Relaxed structures from a DFT study of SiH3 adsorbed on Si-terminated TaSi2(10-12) precovered with 7.9 CH3O per nm²

They can include metastable forms and reference structures, such as a clean host or a free molecule. Learned potentials proposed many of the starting structures, and made any amorphous part.

A slab (C12H39O12Si61Ta27), relaxed in rev-vdW-DF2 with the first 45 atoms held:
151
Lattice="14.3049 0 0 -4.6427 10.6756 0 0 0 25" pbc="T T F"
Si 10.787 1.638 6
Si 6.519 2.264 6.038
Si -0.298 5.197 6
Si 9.74 5.822 6.038
Si 2.923 8.755 6
Si -1.344 9.381 6.038
Si 13.721 0.529 6.488
Si 2.636 4.087 6.488
Si 5.857 7.646 6.488
Ta 8.317 0.564 6.88
Si 4.068 1.101 6.86
Ta 11.538 4.123 6.88
Si 7.289 4.66 6.86
Ta 0.454 7.681 6.88
Si 10.509 8.218 6.86
Ta 0.257 3.004 7.31
Ta 3.478 6.563 7.31
Ta 6.698 10.121 7.31
Ta 1.67 0.107 7.74
Ta 4.891 3.665 7.74
Ta 8.112 7.224 7.74
Si 9.069 3.049 7.759
Si -2.015 6.607 7.759
Si 1.205 10.166 7.759
Si 12.182 1.921 8.132
Si 1.098 5.48 8.132
Si 4.319 9.038 8.132
Si 6.761 2.045 8.581
Si 2.493 2.671 8.62
Si 9.981 5.604 8.581
Si 5.714 6.229 8.62
Si -1.103 9.162 8.581
Si 8.935 9.788 8.62
Si 9.695 0.936 9.069
Si -1.389 4.494 9.069
Si 1.831 8.053 9.069
Si 0.042 1.508 9.442
Si 3.263 5.067 9.442
Si 6.483 8.625 9.442
Ta 4.291 0.971 9.461
Ta 7.512 4.53 9.461
Ta 10.733 8.088 9.461
Ta 10.536 3.411 9.891
Ta -0.548 6.97 9.891
Ta 2.672 10.528 9.891
Ta 11.947 0.51 10.34
Si 5.081 3.478 10.341
Ta 0.836 4.077 10.317
Si 8.265 7.003 10.319
Si -2.823 10.552 10.305
Ta 4.093 7.664 10.364
Si 8.169 2.299 10.72
Si 0.257 9.43 10.672
Si 11.402 5.886 10.771
Si 6.007 6.027 11.148
Si 2.711 2.508 11.228
Si 12.752 3.109 11.199
Si 9.158 9.557 11.185
Si 4.936 10.224 11.153
Si 1.713 6.599 11.302
Si 8.967 4.896 11.647
Si 5.654 1.411 11.736
Si -2.197 8.509 11.68
Ta 0.294 1.417 11.963
Ta 3.594 4.978 12.038
Ta 6.738 8.469 11.992
Si 2.349 8.963 11.999
Si 10.291 1.96 12.118
Si -0.767 5.516 12.102
Ta 3.267 0.29 12.384
Ta 9.808 7.378 12.411
Ta 6.612 3.854 12.517
Ta -0.011 7.942 12.836
Si 12.288 0.663 12.896
Ta 7.876 0.77 12.909
Si 0.821 3.843 12.96
Ta 11.169 4.468 12.984
Si 4.421 8.919 13.09
Si -3.773 9.843 13.192
Si 4.179 2.842 13.331
Si 7.567 6.264 13.283
Si 0.861 10.239 13.387
Si 5.16 6.455 13.629
Si 8.785 3.23 13.685
O 7.244 9.85 13.68
Si 13.028 2.683 13.881
Si 2.161 5.421 14.104
O 3.344 1.591 14.239
O 5.584 2.981 14.392
O 1.304 6.897 14.508
Si -3.006 7.218 14.501
O 6.537 0.22 14.609
O 8.627 1.786 14.726
O -1.402 7.974 14.65
O 9.841 4.042 14.766
O -2.404 5.628 14.754
H 2.175 8.688 15.098
C 7.211 9.496 15.064
H 10.617 1.337 15.17
H 7.828 8.597 15.192
H 1.651 1.05 15.279
O 4.932 6.652 15.314
H 6.167 9.277 15.336
C 2.548 1.666 15.429
H -0.501 5.08 15.36
C 1.92 7.716 15.535
C 9.618 1.277 15.627
H 2.267 2.708 15.621
O 2.579 4.843 15.625
H -0.23 9.34 15.647
C 5.518 3.586 15.69
H 4.883 4.478 15.67
C -1.216 8.877 15.75
H -1.977 9.671 15.724
H 7.605 10.315 15.679
H 9.374 0.227 15.847
C -1.48 5.318 15.799
H 9.034 5.636 15.841
H 2.852 7.256 15.887
C 6.406 0.483 16.006
H 6.543 3.856 15.988
C 9.456 4.636 16.015
H 6.899 6.614 16.024
H 9.882 9.317 15.97
O 10.772 7.429 16.091
H 6.934 1.412 16.242
Si -0.841 2.084 16.155
H 5.343 0.585 16.266
H 3.126 1.272 16.284
H -0.301 0.704 16.393
H 5.101 2.865 16.411
H -1.859 4.458 16.369
C 5.86 6.76 16.372
H 1.217 7.838 16.372
H 8.706 3.99 16.499
H -1.391 6.175 16.481
H 9.612 1.869 16.556
H 2.207 10.328 16.581
H 10.339 4.723 16.659
H -1.28 8.341 16.711
C 10.087 8.505 16.689
H 0.106 3 16.87
C 2.103 5.056 16.939
H 5.783 7.752 16.851
H 12.195 2.148 16.965
H 1.095 5.502 16.961
H 5.639 5.995 17.138
H 9.126 8.155 17.107
H 2.057 4.087 17.462
H 2.794 5.717 17.491
H -3.616 8.921 17.517

A slab (C12H39O12Si61Ta27), relaxed in rev-vdW-DF2 with the first 45 atoms held:
151
Lattice="14.3049 0 0 -4.6427 10.6756 0 0 0 25" pbc="T T F"
Si 10.787 1.638 6
Si 6.519 2.264 6.038
Si -0.298 5.197 6
Si 9.74 5.822 6.038
Si 2.923 8.755 6
Si -1.344 9.381 6.038
Si 13.721 0.529 6.488
Si 2.636 4.087 6.488
Si 5.857 7.646 6.488
Ta 8.317 0.564 6.88
Si 4.068 1.101 6.86
Ta 11.538 4.123 6.88
Si 7.289 4.66 6.86
Ta 0.454 7.681 6.88
Si 10.509 8.218 6.86
Ta 0.257 3.004 7.31
Ta 3.478 6.563 7.31
Ta 6.698 10.121 7.31
Ta 1.67 0.107 7.74
Ta 4.891 3.665 7.74
Ta 8.112 7.224 7.74
Si 9.069 3.049 7.759
Si -2.015 6.607 7.759
Si 1.205 10.166 7.759
Si 12.182 1.921 8.132
Si 1.098 5.48 8.132
Si 4.319 9.038 8.132
Si 6.761 2.045 8.581
Si 2.493 2.671 8.62
Si 9.981 5.604 8.581
Si 5.714 6.229 8.62
Si -1.103 9.162 8.581
Si 8.935 9.788 8.62
Si 9.695 0.936 9.069
Si -1.389 4.494 9.069
Si 1.831 8.053 9.069
Si 0.042 1.508 9.442
Si 3.263 5.067 9.442
Si 6.483 8.625 9.442
Ta 4.291 0.971 9.461
Ta 7.512 4.53 9.461
Ta 10.733 8.088 9.461
Ta 10.536 3.411 9.891
Ta -0.548 6.97 9.891
Ta 2.672 10.528 9.891
Ta 11.944 0.507 10.324
Si 5.091 3.478 10.339
Ta 0.833 4.075 10.319
Si 8.256 6.993 10.319
Si -2.816 10.554 10.311
Ta 4.082 7.666 10.375
Si 8.165 2.306 10.723
Si 0.268 9.434 10.692
Si 11.394 5.877 10.759
Si 5.987 6.023 11.115
Si 2.724 2.509 11.218
Si 12.752 3.099 11.181
Si 9.157 9.575 11.183
Si 4.944 10.225 11.154
Si 1.705 6.603 11.322
Si 8.918 4.938 11.646
Si -2.185 8.529 11.685
Si 5.672 1.415 11.759
Ta 0.296 1.42 11.957
Ta 3.591 4.983 12.005
Ta 6.751 8.439 12.04
Si 2.366 8.98 12.032
Si 10.291 1.949 12.103
Si -0.774 5.533 12.107
Ta 9.81 7.391 12.346
Ta 3.282 0.295 12.395
Ta 6.615 3.86 12.524
Si 12.281 0.686 12.865
Ta 11.139 4.449 12.923
Ta -0.013 7.936 12.868
Ta 7.937 0.865 12.959
Si 0.76 3.848 12.966
Si 4.451 9.042 13.153
Si -3.75 9.833 13.191
Si 4.171 2.897 13.341
Si 5.183 6.443 13.53
Si 0.866 10.251 13.456
Si 7.681 6.235 13.568
Si 8.872 3.398 13.71
O 7.276 9.885 13.671
Si 12.999 2.712 13.883
Si 2.173 5.346 14.103
O 3.212 1.696 14.164
O 5.548 3.012 14.404
O 1.303 6.82 14.539
Si 11.182 7.144 14.512
O 6.553 0.327 14.627
O -1.454 7.767 14.641
O 8.691 1.924 14.768
O 11.514 5.48 14.853
H 2.412 8.528 14.982
C 7.282 9.652 15.085
H 10.703 1.569 15.198
O 4.875 6.49 15.207
O 7.961 6.468 15.242
H 7.744 8.675 15.261
H 6.243 9.656 15.441
C 2.952 1.438 15.544
C 2.012 7.642 15.495
H 2.073 0.78 15.594
O 2.576 4.705 15.606
H 7.854 10.44 15.589
C 9.721 1.562 15.693
H -0.192 9.013 15.675
C 5.629 3.461 15.765
H -1.029 5.005 15.847
C -1.147 8.506 15.838
H 5.252 4.488 15.856
H 8.57 4.592 15.926
H 2.855 7.088 15.912
H 9.924 9.416 15.899
C 6.69 0.249 16.047
H 3.812 0.929 16.01
C -2.111 5.06 16.042
H -1.906 9.276 16.024
H 9.513 0.555 16.084
Si -0.72 2.076 16.111
H 2.742 2.387 16.054
H 6.687 3.416 16.054
O 10.674 7.48 16.079
H 0.056 0.803 16.238
H 4.765 8.316 16.196
H 11.808 4.072 16.328
C 8.245 5.583 16.301
C 5.237 7.319 16.29
H 1.334 7.934 16.306
H 2.821 10.187 16.314
H 6.982 1.234 16.427
H 5.044 2.792 16.412
H 6.325 7.447 16.361
H 9.732 2.289 16.523
H 1.089 10.624 16.496
C 10.068 8.614 16.643
H -1.08 7.835 16.71
H 0.077 3.11 16.839
H -2.321 5.776 16.849
C 2.069 4.958 16.903
H 1.073 5.432 16.884
H 7.357 5.442 16.942
H 9.07 5.999 16.901
H 12.364 1.864 16.969
H 9.084 8.345 17.064
H 4.869 6.849 17.22
H 1.98 4.004 17.445
H 2.76 5.61 17.466
H -3.608 9.009 17.463

A slab (C12H39O12Si61Ta27), relaxed in rev-vdW-DF2 with the first 45 atoms held:
151
Lattice="14.3049 0 0 -4.6427 10.6756 0 0 0 25" pbc="T T F"
Si 10.787 1.638 6
Si 6.519 2.264 6.038
Si -0.298 5.197 6
Si 9.74 5.822 6.038
Si 2.923 8.755 6
Si -1.344 9.381 6.038
Si 13.721 0.529 6.488
Si 2.636 4.087 6.488
Si 5.857 7.646 6.488
Ta 8.317 0.564 6.88
Si 4.068 1.101 6.86
Ta 11.538 4.123 6.88
Si 7.289 4.66 6.86
Ta 0.454 7.681 6.88
Si 10.509 8.218 6.86
Ta 0.257 3.004 7.31
Ta 3.478 6.563 7.31
Ta 6.698 10.121 7.31
Ta 1.67 0.107 7.74
Ta 4.891 3.665 7.74
Ta 8.112 7.224 7.74
Si 9.069 3.049 7.759
Si -2.015 6.607 7.759
Si 1.205 10.166 7.759
Si 12.182 1.921 8.132
Si 1.098 5.48 8.132
Si 4.319 9.038 8.132
Si 6.761 2.045 8.581
Si 2.493 2.671 8.62
Si 9.981 5.604 8.581
Si 5.714 6.229 8.62
Si -1.103 9.162 8.581
Si 8.935 9.788 8.62
Si 9.695 0.936 9.069
Si -1.389 4.494 9.069
Si 1.831 8.053 9.069
Si 0.042 1.508 9.442
Si 3.263 5.067 9.442
Si 6.483 8.625 9.442
Ta 4.291 0.971 9.461
Ta 7.512 4.53 9.461
Ta 10.733 8.088 9.461
Ta 10.536 3.411 9.891
Ta -0.548 6.97 9.891
Ta 2.672 10.528 9.891
Ta 11.944 0.532 10.282
Si 5.043 3.434 10.336
Ta 0.86 4.088 10.299
Si 8.25 6.99 10.32
Ta 4.069 7.639 10.313
Si -2.796 10.595 10.336
Si 8.176 2.307 10.699
Si 11.399 5.85 10.71
Si 0.285 9.458 10.793
Si 12.777 3.083 11.147
Si 2.734 2.467 11.211
Si 1.701 6.678 11.235
Si 9.107 9.535 11.163
Si 4.92 10.197 11.169
Si 5.834 6.056 11.344
Si 5.679 1.335 11.684
Si 8.927 4.908 11.706
Si -2.114 8.469 11.699
Ta 0.256 1.409 12.046
Ta 3.44 4.948 12.04
Ta 6.761 8.54 11.965
Si 2.431 9.004 12.033
Si 10.401 1.835 12.136
Si -0.76 5.511 12.12
Ta 6.56 3.81 12.383
Ta 9.82 7.343 12.362
Ta 3.305 0.33 12.555
Ta 7.893 0.794 12.831
Si 12.187 0.174 12.886
Si 0.985 3.906 12.857
Ta 11.163 4.364 12.929
Ta 0.075 8.018 12.988
Si 7.478 6.373 13.138
Si -3.745 9.817 13.05
Si 4.222 2.772 13.196
Si 4.529 8.884 13.236
Si 8.803 3.083 13.427
Si -2.287 6.749 13.645
Si 12.689 2.372 13.724
Si 4.108 6.682 13.827
Si 1.561 5.985 13.884
O 6.804 5.195 14.236
H 2.731 0.029 14.285
Si 1.607 1.48 14.268
O 10.058 8.688 14.272
O 4.295 10.194 14.426
Si 4.928 0.097 14.531
O 6.533 0.8 14.624
O 9.722 3.922 14.633
O -1.484 7.863 14.651
O 11.922 5.465 14.835
O 0.779 9.149 14.793
H 2.049 2.718 14.992
H 8.213 8.857 15.212
H 10.197 0.933 15.278
H -0.601 4.484 15.327
H 6.142 9.931 15.348
O 12.802 2.303 15.418
O 4.451 6.369 15.444
C 5.246 10.563 15.428
H 1.085 0.692 15.457
C 9.27 8.662 15.461
C 6.947 5.019 15.644
O 1.585 5.78 15.567
H 2.675 9.165 15.633
H 12.788 0.257 15.795
C 6.979 1.398 15.849
H 8.054 1.577 15.761
H 7.664 4.22 15.849
C -1.337 5.156 15.78
H 9.358 7.649 15.886
C 1.664 8.819 15.884
H 6.469 2.36 15.998
C 10.014 3.702 16.021
H 3.052 4.367 16.015
H 1.654 7.733 16.024
C -1.754 8.287 15.992
H -2.1 9.33 15.984
O 4.424 0.382 16.116
H 4.128 2.459 16.098
H 10.984 3.2 16.116
H 5.963 4.758 16.059
H 7.307 5.953 16.103
H -0.826 6.071 16.092
H 5.795 7.844 16.06
H 9.65 9.405 16.176
C 12.849 1.219 16.322
C 2.149 4.825 16.444
C 4.899 7.297 16.409
H -2.527 7.636 16.428
H 4.793 10.441 16.428
H 9.227 3.087 16.482
H 10.049 4.68 16.522
H -1.792 4.66 16.648
H -0.837 8.222 16.591
H 6.784 0.739 16.707
H 1.415 4.031 16.671
H 4.117 8.033 16.66
C 4.018 1.575 16.752
H 1.303 9.327 16.792
H -0.518 1.249 16.901
H 11.999 1.291 17.027
H 2.958 1.504 17.048
H 5.163 6.746 17.327
H 2.425 5.336 17.384
H 4.627 1.734 17.66

A slab (C12H39O12Si61Ta27), relaxed in rev-vdW-DF2 with the first 45 atoms held:
151
Lattice="14.3049 0 0 -4.6427 10.6756 0 0 0 25" pbc="T T F"
Si 10.787 1.638 6
Si 6.519 2.264 6.038
Si -0.298 5.197 6
Si 9.74 5.822 6.038
Si 2.923 8.755 6
Si -1.344 9.381 6.038
Si 13.721 0.529 6.488
Si 2.636 4.087 6.488
Si 5.857 7.646 6.488
Ta 8.317 0.564 6.88
Si 4.068 1.101 6.86
Ta 11.538 4.123 6.88
Si 7.289 4.66 6.86
Ta 0.454 7.681 6.88
Si 10.509 8.218 6.86
Ta 0.257 3.004 7.31
Ta 3.478 6.563 7.31
Ta 6.698 10.121 7.31
Ta 1.67 0.107 7.74
Ta 4.891 3.665 7.74
Ta 8.112 7.224 7.74
Si 9.069 3.049 7.759
Si -2.015 6.607 7.759
Si 1.205 10.166 7.759
Si 12.182 1.921 8.132
Si 1.098 5.48 8.132
Si 4.319 9.038 8.132
Si 6.761 2.045 8.581
Si 2.493 2.671 8.62
Si 9.981 5.604 8.581
Si 5.714 6.229 8.62
Si -1.103 9.162 8.581
Si 8.935 9.788 8.62
Si 9.695 0.936 9.069
Si -1.389 4.494 9.069
Si 1.831 8.053 9.069
Si 0.042 1.508 9.442
Si 3.263 5.067 9.442
Si 6.483 8.625 9.442
Ta 4.291 0.971 9.461
Ta 7.512 4.53 9.461
Ta 10.733 8.088 9.461
Ta 10.536 3.411 9.891
Ta -0.548 6.97 9.891
Ta 2.672 10.528 9.891
Ta 11.944 0.507 10.323
Si 5.091 3.478 10.339
Ta 0.833 4.075 10.318
Si 8.257 6.994 10.319
Si -2.815 10.555 10.31
Ta 4.082 7.666 10.375
Si 8.165 2.306 10.723
Si 0.268 9.434 10.692
Si 11.394 5.876 10.76
Si 5.987 6.024 11.115
Si 2.724 2.51 11.218
Si 12.751 3.098 11.181
Si 9.157 9.575 11.183
Si 4.944 10.225 11.154
Si 1.705 6.603 11.321
Si 8.918 4.938 11.646
Si -2.185 8.529 11.684
Si 5.672 1.415 11.759
Ta 0.296 1.42 11.957
Ta 3.591 4.984 12.005
Ta 6.751 8.44 12.04
Si 2.366 8.98 12.032
Si 10.291 1.95 12.102
Si -0.775 5.533 12.107
Ta 9.811 7.392 12.346
Ta 3.282 0.296 12.395
Ta 6.615 3.86 12.524
Si 12.281 0.689 12.864
Ta 11.139 4.449 12.923
Ta -0.013 7.936 12.867
Ta 7.937 0.865 12.959
Si 0.759 3.846 12.965
Si 4.45 9.042 13.154
Si -3.749 9.834 13.19
Si 4.171 2.897 13.341
Si 5.181 6.447 13.531
Si 0.865 10.251 13.456
Si 7.679 6.236 13.564
Si 8.873 3.398 13.713
O 7.27 9.89 13.67
Si 13.002 2.713 13.886
Si 2.171 5.345 14.101
O 3.21 1.698 14.163
O 5.547 3.013 14.404
O 1.303 6.819 14.538
Si 11.182 7.146 14.512
O 6.554 0.326 14.627
O -1.453 7.765 14.639
O 8.693 1.921 14.767
O 11.51 5.481 14.854
H 2.389 8.537 14.991
C 7.325 9.656 15.083
H 10.705 1.561 15.194
O 4.889 6.49 15.211
O 7.964 6.473 15.236
H 7.777 8.672 15.244
C 2.955 1.437 15.543
C 2.016 7.636 15.496
H 6.303 9.68 15.481
H 2.081 0.773 15.594
O 2.578 4.703 15.603
H 7.931 10.435 15.563
C 9.723 1.552 15.689
H -0.174 8.989 15.678
C 5.628 3.462 15.765
H -1.033 5.012 15.849
C -1.139 8.499 15.837
H 5.248 4.488 15.856
H 8.576 4.602 15.934
H 2.876 7.09 15.886
H 9.971 9.437 15.916
C 6.688 0.251 16.047
H 3.82 0.933 16.007
C -2.115 5.06 16.042
H -1.885 9.283 16.017
H 9.515 0.542 16.073
Si -0.718 2.087 16.118
H 2.739 2.384 16.055
H 6.686 3.42 16.052
O 10.677 7.483 16.079
H 4.784 8.346 16.146
H 0.078 0.828 16.254
H 11.808 4.069 16.323
C 8.238 5.592 16.302
C 5.242 7.346 16.277
H 1.349 7.902 16.326
H 2.818 10.19 16.317
H 6.979 1.237 16.426
H 5.045 2.791 16.413
H 6.33 7.463 16.362
H 9.735 2.274 16.524
H 1.086 10.627 16.495
H -1.089 7.828 16.71
C 10.093 8.624 16.652
H 0.057 3.135 16.851
C 2.078 4.956 16.902
H 1.08 5.427 16.888
H 7.342 5.446 16.93
H -2.33 5.771 16.852
H 9.051 6.016 16.912
H 12.365 1.856 16.968
H 9.1 8.372 17.064
H 4.852 6.906 17.212
H 1.996 4.003 17.447
H 2.77 5.612 17.459
H -3.579 8.995 17.48

A slab (C12H36O12Si60Ta27), relaxed in rev-vdW-DF2 with the first 45 atoms held:
147
Lattice="14.3049 0 0 -4.6427 10.6756 0 0 0 25" pbc="T T F"
Si 10.787 1.638 6
Si 6.519 2.264 6.038
Si -0.298 5.197 6
Si 9.74 5.822 6.038
Si 2.923 8.755 6
Si -1.344 9.381 6.038
Si 13.721 0.529 6.488
Si 2.636 4.087 6.488
Si 5.857 7.646 6.488
Ta 8.317 0.564 6.88
Si 4.068 1.101 6.86
Ta 11.538 4.123 6.88
Si 7.289 4.66 6.86
Ta 0.454 7.681 6.88
Si 10.509 8.218 6.86
Ta 0.257 3.004 7.31
Ta 3.478 6.563 7.31
Ta 6.698 10.121 7.31
Ta 1.67 0.107 7.74
Ta 4.891 3.665 7.74
Ta 8.112 7.224 7.74
Si 9.069 3.049 7.759
Si -2.015 6.607 7.759
Si 1.205 10.166 7.759
Si 12.182 1.921 8.132
Si 1.098 5.48 8.132
Si 4.319 9.038 8.132
Si 6.761 2.045 8.581
Si 2.493 2.671 8.62
Si 9.981 5.604 8.581
Si 5.714 6.229 8.62
Si -1.103 9.162 8.581
Si 8.935 9.788 8.62
Si 9.695 0.936 9.069
Si -1.389 4.494 9.069
Si 1.831 8.053 9.069
Si 0.042 1.508 9.442
Si 3.263 5.067 9.442
Si 6.483 8.625 9.442
Ta 4.291 0.971 9.461
Ta 7.512 4.53 9.461
Ta 10.733 8.088 9.461
Ta 10.536 3.411 9.891
Ta -0.548 6.97 9.891
Ta 2.672 10.528 9.891
Ta 11.942 0.488 10.317
Si 5.079 3.472 10.341
Ta 0.833 4.072 10.313
Si 8.266 7.005 10.32
Si -2.82 10.548 10.305
Ta 4.093 7.664 10.369
Si 8.165 2.295 10.723
Si 0.258 9.43 10.68
Si 11.403 5.887 10.761
Si 6.009 6.027 11.136
Si 2.712 2.503 11.224
Si 12.74 3.11 11.225
Si 9.172 9.554 11.189
Si 4.934 10.216 11.152
Si 1.712 6.601 11.304
Si 8.935 4.898 11.643
Si 5.647 1.408 11.75
Si -2.197 8.503 11.689
Ta 0.3 1.424 11.957
Ta 3.589 4.971 12.028
Ta 6.74 8.469 12.001
Si 2.358 8.968 12.011
Si 10.307 1.974 12.126
Si -0.778 5.524 12.104
Ta 3.257 0.29 12.395
Ta 9.803 7.378 12.422
Ta 6.594 3.853 12.517
Si 12.309 0.612 12.837
Ta -0.006 7.937 12.842
Ta 7.88 0.77 12.917
Si 0.821 3.858 12.944
Ta 11.118 4.502 12.988
Si 4.441 8.965 13.12
Si -3.76 9.84 13.206
Si 4.161 2.839 13.345
Si 7.572 6.265 13.3
Si 0.856 10.233 13.405
Si 5.15 6.447 13.579
Si 12.951 2.725 13.692
Si 8.762 3.224 13.681
O 7.229 9.887 13.726
Si 2.176 5.375 14.11
O 3.326 1.589 14.277
O 5.565 2.997 14.405
O 1.329 6.865 14.522
Si -3.016 7.204 14.521
O 6.539 0.225 14.614
O 8.656 1.784 14.738
O -1.404 7.941 14.655
O 9.789 4.084 14.75
O 11.867 5.593 14.781
H 1.527 2.297 15.077
H 2.349 8.574 15.14
C 7.496 9.625 15.105
H 10.677 1.448 15.181
H 8.099 8.71 15.165
O 4.883 6.611 15.253
C 2.417 1.722 15.377
H -0.475 5.55 15.441
H 8.046 10.473 15.544
C 9.678 1.29 15.616
O 2.565 4.795 15.645
C 1.942 7.651 15.575
H 6.537 9.483 15.623
H 2.093 0.715 15.672
C 5.525 3.599 15.707
H 4.852 4.463 15.72
H -0.202 9.274 15.656
H 9.504 0.214 15.765
C -1.478 5.282 15.798
C -1.161 8.768 15.801
H 8.999 5.625 15.909
H -1.94 9.538 15.888
C 6.41 0.468 16.014
H 6.549 3.914 15.961
H -1.524 4.201 15.998
C 9.438 4.624 16.031
H 6.83 6.837 15.978
H 2.77 7.094 16.031
O 10.772 7.417 16.117
H 10.071 9.389 16.132
H 2.925 2.224 16.213
H 5.347 0.589 16.27
H 6.956 1.384 16.263
C 5.774 6.889 16.306
H 1.186 7.885 16.337
H 5.175 2.856 16.441
H 8.711 3.951 16.512
H 9.615 1.819 16.582
H 0.91 3.913 16.572
H 10.342 4.697 16.648
H 2.193 10.296 16.577
H -1.726 5.849 16.709
H 5.579 7.894 16.72
H -1.139 8.165 16.723
C 1.714 4.646 16.765
C 10.179 8.505 16.785
H 1.247 5.599 17.067
H 5.623 6.151 17.116
H 9.178 8.22 17.156
H 2.323 4.282 17.61
H -3.508 8.787 17.657
